Simulation summary

PBEsol run on Zn2CuPt9 [P4/mmm], Mg at the Zn position, on 1 of 8 sublattice sites finished: substitutional energy = -0.99 eV
PBEsol run on BiAs2S4 [P1], Te at the As position (site 4 of 4), on 1 of 8 sublattice sites finished: substitutional energy = 0.70 eV
r2SCAN run on In5Al2PAs6 [Imm2], Sn substituting for In (site 2 of 5), 1 in 10 finished: substitutional energy = 1.35 eV
r2SCAN+SOC run on WSi4C5 [R3m], vanadium at the W position, on 1 of 4 sublattice sites finished: substitutional energy = -1.22 eV
r2SCAN run on B20 CoSi [P213], Fe at the Si position, on 1 of 16 sublattice sites finished: substitutional energy = 1.50 eV
PET-OMAD-S (machine-learned potential) run on Al3PAsSb [P3m1], S at the As position (site 1 of 2), on 1 of 8 sublattice sites finished: substitutional energy = -0.48 eV
HSE06 run on alpha-AlTi3C2, Cl at the C position, on 1 of 16 sublattice sites finished: substitutional energy = 2.18 eV
r2SCAN+rVV10 run on GaLi3Cs2O4 [Ibam], Ni at the Li position (site 2 of 2), on 1 of 12 sublattice sites finished: substitutional energy = 3.50 eV
SevenNet-l3i5 (machine-learned potential) run on MgCN2 [R-3m], Se substituting for N, 1 in 32 finished: substitutional energy = 2.86 eV
PBEsol run on Ag3Sr7 [P63mc], Au at the Ag position, on 1 of 12 sublattice sites finished: substitutional energy = -1.06 eV
WC run on thortveitite-type Sc2Ge2O7 [C2/m], Sn substituting for Ge, 1 in 6 (remark: doubtful: it includes the strain energy of another functional's geometry) finished: substitutional energy = 0.98 eV
SevenNet-l3i5 (machine-learned potential) run on ordered Ga0.875Al0.125Se0.625S0.375 [P3m1], In at the Ga position (site 4 of 7), on 1 of 21 sublattice sites (remark: doubtful: it includes the strain energy of another functional's geometry) finished: substitutional energy = 0.11 eV
PET-MAD-S 1.6 (machine-learned potential) run on Y4CS3 [I4/mmm], Se at the S position (site 1 of 2), on 1 of 12 sublattice sites finished: substitutional energy = 0.67 eV
SevenNet-0 (machine-learned potential) run on Al3AgTi2 [P3m1], Hf at the Ti position (site 2 of 2), on 1 of 8 sublattice sites finished: substitutional energy = 0.19 eV
PBEsol run on Ta4CoP [I422], As substituting for P, 1 in 4 finished: substitutional energy = 1.25 eV
PET-OMat-S (machine-learned potential) run on InRu3Sc4 [P4/mmm], Ti at the Sc position, on 1 of 16 sublattice sites finished: substitutional energy = 0.04 eV